First-principles data

amorphous InGaZnO4, O atom (bonded to 1 In and 2 Zn; 3.40 Å from the defect) at an O vacancy (charge 0; the missing O was bonded to 2 In and 1 Zn; nearest metals Zn at 1.7 Å, In at 1.8 Å, In at 2.2 Å, Zn at 2.7 Å and Zn at 3.1 Å) | r2SCAN (remark: not checked against measurements; a learned potential made the glass; with the core hole its sign may differ) | O 1s XPS binding energy shift (initial-state approximation) referenced to the mean of all O sites in the defect-free film: -0.60 eV | initial-state contribution to the O 1s binding energy shift, referenced to the same atom with no defect present: -0.04 eV
gas-phase dissociation RhCp(CO)(PH3)⁺ → RhCp(PH3) + CO⁺ | ωB97M-V//ωB97X-D3(BJ) (remark: not checked against measurements; a ground state's spin is unsure) | dissociation energy D_0: 9.75 eV
gas-phase reaction SiCl3(dmae) → SiCl3 + dmae, dmae: 2-dimethylaminoethoxo | a collision-limit estimate on ωB97M(2)//PBE0-D3(BJ) (remark: not checked against measurements) | upper limit of log10 k∞ (k∞ in s⁻¹) at 200 °C: -34.7 | upper limit of log10 k∞ (k∞ in s⁻¹) at 300 °C: -25.0 | upper limit of log10 k∞ (k∞ in s⁻¹) at 400 °C: -18.2
clean C54-TiSi2(001), H2 adsorbed, 1.57 nm² cell, gas at 10 Pa | transition-state theory on r²SCAN+rVV10 (remark: not checked against measurements; the slab has a lower form) | log10 of the equilibrium fractional coverage by the intact molecule at 250 °C, ignoring reactions: -6.3
molecular O2 at an interstitial site in a-In-Zn-O (In:Zn atomic ratio 5:1), at a site beside a void where it rests at charge 0 as a triplet O2 molecule, with O bonded to In at 2.37 Å, In at 2.44 Å, and O bonded to no metal | r2SCAN (remark: a learned potential made the glass; not checked against measurements, and a related check on crystals missed; one site in one model; in a larger cell the conduction band may take its electrons) | charge-state transition level (0/-2) under the CBM: -0.08 eV
clean Mo(110) surface, surface Mo atom (bonded to 10 Mo, and to 2 Cl and Mo of the adsorbate; 0.1 Å above the adsorbate-free surface's top heavy atom) beside the adsorbed product of the step MoOCl4 → MoOCl3* + Cl*, coverage 0.89 per nm² | RPBE ΔSCF on r²SCAN+rVV10 geometries (remark: its lab check passed, but had no case like this; the product may have lower forms) | EB(Mo 3d5/2) (EF = 0, calibrated to one experimental line): 227.84 eV | ΔEB(Mo 3d5/2) relative to the substrate line: -0.05 eV
polar orthorhombic (Pca21) Hf0.5Zr0.5O2 with Ge on 6.25% of the cation sites, (001) film at -3% biaxial strain, one quasi-random Hf15Zr15Ge2O64 cell, uniform polarization reversal with the polar and spacer layers swapping roles | r²SCAN+rVV10 (remark: this method missed its lab check; real films switch at far lower fields) | intrinsic Ec from the steepest slope of the path (forward): 14.3 MV/cm | backward-switching intrinsic Ec, from the steepest gradient of the energy–polarization path: 13.6 MV/cm
anatase titania (No. 141), N–N complex (N_O–N_O), in its lowest form at each charge | HSE06 (remark: the pair may not be bound; not checked against measurements) | minimum principal component of the elastic dipole tensor, charge state -2, Fermi level at the valence band maximum (positive for expansion): 1.7 eV | intermediate principal double-force moment of the defect (elastic dipole, positive = expansive), charge -2, Fermi level at the top of the valence band: 10.1 eV | maximum principal elastic dipole, charge -2, EF − E_VBM = 0 (positive for expansion): 10.3 eV
aqueous-phase hydrolysis of the Si-O linkage by water in the Si(OSiH3)(OH)F-OSiH3 cluster representing SiO2, 3 further explicit waters, in pure water, associative path | LC-ωPBE-D3(BJ)/SMD//B3LYP-D4 (remark: this method missed its lab check) | ΔG of the reactant complex vs. separated reactants (25 °C): 9.2 kJ/mol | free energy of the Si–O bond-forming transition state TS1 relative to the isolated reactants at 25 °C: 41.5 kJ/mol | Gibbs free energy of the first intermediate (adduct) relative to the separated reactants at 25 °C: 31.4 kJ/mol | G_rel of the 2nd TS (3 H transfers, T = 25 °C, zero at isolated reactants): 55.4 kJ/mol | Gibbs free energy of the second intermediate (adduct) relative to the separated reactants at 25 °C: 46.6 kJ/mol | ΔG(TS3, Si–O cleavage) vs. separated reactants at 25 °C: 56.0 kJ/mol
H-covered Si(001)-2×1 with unrebonded SB steps, reaction PH3(g) + H* → PH2* + H2(g) (exchange with a surface group; the two bonds swap partners) at a surface Si atom at a step's edge, 4.73 nm² cell | r²SCAN+rVV10 | length of the newly formed P-Si bond in the product: 2.27 Å
isolated neutral Cr–Hf atom pair, lowest electronic state found, classical scattering by the repulsive part of the potential, by centre-of-mass energy | scalar-relativistic MP2 (remark: not checked against measurements; less sure, as one determinant describes the pair poorly; far from CCSD(T), as second order isn't enough) | elastic momentum-transfer cross section Qm at 100 eV: 3.72 Å² | elastic momentum-transfer cross section Qm at 300 eV: 2.50 Å² | elastic momentum-transfer cross section Qm at 1000 eV: 1.47 Å² | elastic momentum-transfer cross section Qm at 3000 eV: 0.806 Å²
amorphous HfO2 with 6.7 OH per nm², reaction O-H* + MoO2Cl2 → O-MoO2Cl* + HCl at a full inhibitor layer of ethanol (bound by EtOH + OH* → C2H5O* + H2O; 5.9 per nm²), less one molecule per cell,, 1.19 nm² cell | r²SCAN+rVV10 (remark: an unconfirmed saddle; one patch of a glass that a learned potential made) | partial charge of the reacting O atom at the transition state from Bader analysis: -1.16 e
SiH(NMe2)3 adsorbed on Ir(111), with a quarter layer of O in fcc hollows (2×2), coverage 0.98 per nm², reacted: its Si on 1 O, 1 of its N on 1 Ir, rearranged, and in the adsorbate 1 Si-H bond opened and 1 N-H bond formed, and in the surface 3 Ir-O bonds opened and 1 Ir-O bond formed | rev-vdW-DF2 (remark: not checked against measurements; other products may be lower) | reactive adsorption energy from the gas (negative if exothermic): -3.29 eV
amorphous GaZnO_x (Ga/Zn = 5/1), O atom (bonded to 2 Ga and 1 Zn; 3.58 Å from the defect) at an O vacancy (charge +2; the missing O was bonded to 1 Ga and 2 Zn; nearest metals Ga at 2.3 Å, Zn at 2.9 Å, Ga at 2.9 Å, Zn at 2.9 Å and Ga at 3.3 Å) | LAK on r²SCAN geometries (remark: such values missed their lab check; a learned potential made the glass) | NQCC C_Q for ¹⁷O: 4.81 MHz
amorphous In-Zn oxide (In:Zn = 1:5), O atom (bonded to 1 In and 2 Zn; 3.80 Å from the defect) at interstitial H (charge +1; as a hydroxyl; nearest metals Zn at 2.4 Å, Zn at 2.5 Å, Zn at 2.6 Å, Zn at 2.6 Å and Zn at 2.7 Å) | HSE06 on r²SCAN geometries (remark: such values missed their lab check; a learned potential made the glass; includes a lasting rearrangement of the glass) | NQCC C_Q for ¹⁷O: 3.76 MHz
Rh (Fm-3m), interstitial B at the coherent twin boundary on (111) | r2SCAN | Bader charge on B at the most stable fault site: 0.30 e | distance between boron and its closest atom at the energetically most favorable site in the fault: 2.011 Å | Q_Bader(B), far from the fault: 0.31 e | shortest interatomic distance to B at a site far from the fault: 2.028 Å | defect relaxation volume away from the fault, in the bulk-like region: 8.8 Å3
[GaF5]²⁻ in aqueous solution, trigonal bipyramidal, singlet | ωB97M-V/SMD//B3LYP-D4 with no outer waters | highest occupied MO energy: -11.356 eV | lowest unoccupied MO energy (orbital may be spatially diffuse): 0.808 eV | solvation energy from a continuum solvent model: -869.2 kJ/mol | μ about the COM: 0.04 D
atomistic model 2 of a layer of SiO2 on top of Si3N4, Si atom (bonded to 4 O at 1.61 to 1.64 Å; 0.3 Å into the amorphous Si3N4 from the interface) in a stack | PBEsol ΔSCF on HSE06 geometries (remark: atoms' shifts narrowly missed their lab check; one small model of the interface; the frozen core made Si's shifts 12% too large in test molecules) | Si 2p chemical shift from the average binding energy in the bulk-like region of the amorphous Si3N4: 1.56 eV | initial-state Si 2p core-level shift with respect to the average line position inside the a-Si3N4: 0.81 eV | Si 2p final-state shift vs. the mean BE inside the a-Si3N4 layer: 0.75 eV
ZnLiGe (No. 187), r2SCAN structure | HSE06 + Boltzmann transport with a constant mean free path (remark: the same calculation in r2SCAN missed its lab check; so anisotropic that a polycrystal's value can lie far from the mean) | ordinary Hall effect (OHE) coefficient in a weak a-axis magnetic field at 295 K (negative for electrons): 10.6 ×10⁻¹⁰ m³/C | RH (ordinary, B → 0, B ∥ c, T = 295 K, negative if electron-like): 4.85 ×10⁻¹⁰ m³/C | ordinary ⟨RH⟩ (295 K, B → 0, orientation average): 8.67 ×10⁻¹⁰ m³/C
amorphous In-Ga-Zn oxide (In:Ga:Zn = 4:2:3), In atom (bonded to 6 O; 3.83 Å from the defect) at interstitial H (charge -1; as H on metal; nearest metals In at 1.9 Å, In at 1.9 Å, Ga at 2.8 Å, Ga at 2.9 Å and In at 3.2 Å) | r2SCAN (remark: not checked against measurements; a learned potential made the glass; usually not the lowest form at this charge; without the cell's charged background, about 0.2 eV higher per unit of positive charge; with the core hole its sign may differ) | In 1s XPS binding energy shift (initial-state approximation) referenced to the mean of all In sites in the defect-free film: -0.25 eV | initial-state contribution to the In 1s binding energy shift, referenced to the same atom with no defect present: 0.08 eV
a Si dangling bond (backed by three O) near the interface of SiO2 on Si(001) (model 2), 2.6 Å into the amorphous SiO2 from interface 1, total charge 0, reaction: Si• + NH3 → Si-NH2 + H | LC-ωPBE (remark: one path at one site in one model; the released atom ends up bonded, not free; an end point may not be fully relaxed; a higher saddle may be missing; more than one step, with one saddle converged; not checked against measurements) | ΔE‡ (forward): 0.45 eV
[Pd(C2H7NO)(H2O)2]²⁺(aq), square planar, singlet, ligand bound by 1 alcohol OH and 1 amine N, protonated at coordinated alcohol O; ligand, in any protonation state: ethanolamine | B3LYP-D4/C-PCM with no outer waters | O–H distance for the bond involving the most positive hydrogen atom: 0.975 Å | zero-point vibrational energy (ZPVE): 404.3 kJ/mol | CN(Pd): 4
Si-N bond breaking by acid hydrolysis (H3O⁺ in water, Si3N4 cluster model Si(NH2)3-N(SiH3)2), 3 further explicit waters, etchant at 1 mol/L, associative path | r²SCAN-D4/SMD//B3LYP-D4 (remark: this method missed its lab check; in ωB97M-V/SMD it lies below a neighboring minimum, so is no barrier from that side) | ΔG(TS4) vs. separated reactants (H transfer, 25 °C): -35.4 kJ/mol
carbon (No. 227), Zn at a substitutional site, charge +1, 3 unpaired electrons, no free-carrier scattering | r²SCAN + T-matrix and Boltzmann transport (remark: this method missed its lab check on dopants that give free carriers; leaves out scattering by the defect's spin or reorientation) | lattice thermal conductivity κL (300 K, 1e17 defects/cm³): 2320 W m⁻¹ K⁻¹ | κ_lat(300 K) at a defect concentration of 1×10¹⁸ cm⁻³: 2180 W m⁻¹ K⁻¹ | phonon thermal conductivity at 300 K and a defect density of 1 × 10¹⁹ cm⁻³: 1570 W m⁻¹ K⁻¹ | κ_latt(300 K) at a defect concentration of 1×10²⁰ cm⁻³: 587 W m⁻¹ K⁻¹
the reaction CH3CH2CH2CH2* → CH3CH2CH2CH* + H* on Ru(10-15) | harmonic transition-state theory on RPBE//rev-vdW-DF2 | log10 of the forward rate constant in s⁻¹ at 200 °C: 8.3 | log10 of the forward rate constant in s⁻¹ at 300 °C: 9.1 | log10 of the forward rate constant in s⁻¹ at 400 °C: 9.8 | base-10 logarithm of the per-site reverse rate constant in s⁻¹ at 300 °C and unit coverages: 7.7
wurtzite AlN with Ca on 25% of the cation sites and Ti on 25% of the cation sites, stress-free, one quasi-random Al24Ca12Ti12N48 cell | HSE06 (remark: the same calculation in r2SCAN+rVV10 missed its lab check) | electromechanical coupling coefficient k_t²: 11.5 %
gas-phase reaction Bi(iPr)3 → BiH(iPr)2 + propene | transition-state theory on ωB97M-V (remark: not checked against measurements) | log10(k∞/s⁻¹) at 200 °C: -12.4 | log10(k∞/s⁻¹) at 300 °C: -7.9 | log10(k∞/s⁻¹) at 400 °C: -4.7
hydroxyl-terminated α-Al2O3(0001) at a bridging OH coverage of 15.3 nm⁻², Mg atom (in C5H5Mg; bonded to 5 C, and to 3 O of the surface) of the adsorbed product of the step O-H* + MgCp2 → O-Mg(C5H5)* + CpH, coverage 0.73 per nm² | HSE06 ΔSCF on r²SCAN+rVV10 geometries (remark: not checked against measurements; the product may have lower forms) | core-level Mg 2p3/2 binding-energy shift (relative to Mg bonded to 10 C in gaseous MgCp2): -2.77 eV
bare RuAl(110), surface Ru atom (bonded to H, 6 Al and 4 Ru; level with the adsorbate-free surface's top heavy atom; one of 4 alike) beside reacted Si2H6 (split into 2 × SiH (on Ru) and 4 × H (on Ru)), coverage 1.00 per nm² | r²SCAN on r²SCAN+rVV10 geometries (remark: other products may be lower) | ground-state Bader charge of Ru: -1.67 e | Bader charge of Ru with the core hole (hole charge included): -1.52 e
reversible dissociation of C10H16N2O8(aq) to C10H15N2O8⁻(aq) and H⁺(aq), ligand, in any protonation state: ethylenediaminetetraacetate | r²SCAN-D4/SMD//B3LYP-D4 with 12 explicit outer waters (remark: the method's mean absolute error on like measurements is 2.0 log units) | pKa value at 25 °C: -0.4
aqueous-phase B–F bond cleavage in [B(OH)3-F]⁻ by H2O with assistance from HF, 3 further explicit waters, etchant at 1 mol/L, dissociative path | PBE0-D3(BJ)/SMD//B3LYP-D4 (remark: this method missed its lab check; the change with temperature is unreliable) | log10 of the per-bond transition state theory rate in s⁻¹ at 80 °C in 1 M etchant: 6.4
reaction Zr(cyclo[CCHCHCHCH])(N(CH3)2)3* → Zr(N(CH3)2)3* + cyclo[CCHCHCHCH]* on Si-terminated ZrSi2(021) (axes c < a < b) | optB88-vdW//rev-vdW-DF2 (remark: this method puts whole depositions too far uphill) | reaction energy E_rxn, non-interacting separate adsorbates: 0.01 eV